HISS+SOC predicts that CsLi2Cl3 in P-4m2 has a calculated band gap E$_g$ of 7.57 eV. BEEF-vdW predicts that Hf2Co in I4/mcm has a V/N of 18.0 Å^3/atom.